{"formula": "cubic Ba3Pd4Zn4", "sg": "No. 217", "xc": "r2SCAN meta-GGA", "abs. cross section per particle volume (small sphere in water, 400–700 nm) [μm²/μm³]": 23, "abs. cross section per particle volume (small sphere in water, 700–1350 nm) [μm²/μm³]": 7.5}
{"formula": "Ti2V4Al3N3", "sg": "C2/c", "xc": "r2SCAN meta-GGA", "mean Bader basin volume V_Bader of Ti [Å3]": 9.7, "mean Bader basin volume V_Bader of V [Å3]": 10.9, "mean Bader basin volume V_Bader of Al [Å3]": 17.3, "mean Bader basin volume V_Bader of N [Å3]": 10.0}
{"formula": "orthorhombic Ba3ZnB5O10(PO4)", "sg": "No. 31", "xc": "r2SCAN meta-GGA", "electron density-of-states effective mass [m₀]": 0.58, "N_C (300 K) [per cm³]": 1.1e+19, "energy separation between the two lowest conduction bands [eV]": 0.51, "hole effective mass [m₀]": 22, "hole density-of-states effective mass [m₀]": 19, "N_V (300 K) [per cm³]": 2.1e+21}
{"formula": "rhombohedral ordered ZnTe0.5Se0.5", "sg": "No. 160", "xc": "GW (G0W0 from r2SCAN)", "computed VBM–CBM gap [eV]": 1.88, "experiment": "ZnTe0.5Se0.5 (alloy, F-43m): band gap = 2.3 eV"}
{"formula": "monoclinic KCe(CO3)(PO4)", "sg": "No. 4", "xc": "r2SCAN meta-GGA", "minimum C–O interatomic distance [Å]": 1.24, "minimum P–O interatomic distance [Å]": 1.53, "minimum Ce–O interatomic distance [Å]": 2.24, "minimum K–O interatomic distance [Å]": 2.63}
{"formula": "cubic ZnF3", "sg": "No. 221", "xc": "r2SCAN meta-GGA", "compression modulus [GPa]": 94}
{"formula": "monoclinic Zr2CoIrSb2", "sg": "No. 6", "xc": "r2SCAN meta-GGA", "stiffness coefficient c44 [GPa]": 83.9, "stiffness coefficient c55 [GPa]": 83.8, "stiffness coefficient c66 [GPa]": 77.4, "stiffness coefficient c15 [GPa]": 5.8, "stiffness coefficient c25 [GPa]": -3.8, "stiffness coefficient c35 [GPa]": 0.8}
{"formula": "W3Te4Se2", "sg": "P-6m2", "xc": "r2SCAN+rVV10", "electron density-of-states effective mass [m₀]": 1.1, "N_C (300 K) [per cm³]": 3e+19, "energy separation between the two lowest conduction bands [eV]": 0.96, "hole effective mass [m₀]": 0.77, "hole density-of-states effective mass [m₀]": 1.4, "N_V (300 K) [per cm³]": 4.1e+19}
{"formula": "tetragonal FeNi12Al3", "sg": "No. 123", "xc": "r2SCAN meta-GGA", "iron 3d occupation number per atom": 6.6, "centre of gravity of the occupied Fe 3d states with respect to the Fermi energy [eV]": -3.66, "nickel 3d occupation number per atom": 8.8, "centre of gravity of the occupied Ni 3d states with respect to the Fermi energy [eV]": -2.17, "aluminum 3p occupation number per atom": 2.4, "centre of gravity of the occupied Al 3p states with respect to the Fermi energy [eV]": -4.37}
{"formula": "monoclinic AcAl2CrO6", "sg": "No. 15", "xc": "r2SCAN+U", "hole effective mass along [010] [m₀]": 7.1, "valence-band hole effective mass at an angle of 2° to the reciprocal axis a* [m₀]": 7.5, "effective mass of holes at 2° to the c-axis [m₀]": 10}
{"formula": "monoclinic Ba2Mg2Zn3", "sg": "No. 12", "xc": "r2SCAN meta-GGA", "mean Bader basin volume V_Bader of Ba [Å3]": 30.0, "mean Bader basin volume V_Bader of Mg [Å3]": 14.0, "mean Bader basin volume V_Bader of Zn [Å3]": 32.2}
{"formula": "monoclinic AgBiSn2Se4", "sg": "No. 10", "xc": "r2SCAN+rVV10", "stiffness coefficient c46 [GPa]": 13.3}
{"formula": "Al2O3", "sg": "C2/c", "xc": "r2SCAN meta-GGA", "electron density-of-states effective mass [m₀]": 0.40, "N_C (300 K) [per cm³]": 6.4e+18, "energy separation between the two lowest conduction bands [eV]": 1.41, "hole effective mass [m₀]": 2.5, "hole density-of-states effective mass [m₀]": 4.2, "N_V (300 K) [per cm³]": 2.2e+20}
{"formula": "rhombohedral Sr2Mg2Al15", "sg": "No. 166", "xc": "r2SCAN meta-GGA", "aluminum 3p occupation number per atom": 2.3, "centre of gravity of the occupied Al 3p states with respect to the Fermi energy [eV]": -3.74}
{"formula": "orthorhombic Sc6GaS4", "sg": "No. 63", "xc": "r2SCAN meta-GGA", "mean Bader basin volume V_Bader of Sc [Å3]": 12.4, "mean Bader basin volume V_Bader of Ga [Å3]": 34.5, "mean Bader basin volume V_Bader of S [Å3]": 24.5}
{"formula": "tetragonal VCo2Zn", "sg": "No. 123", "xc": "r2SCAN meta-GGA", "compression modulus [GPa]": 177}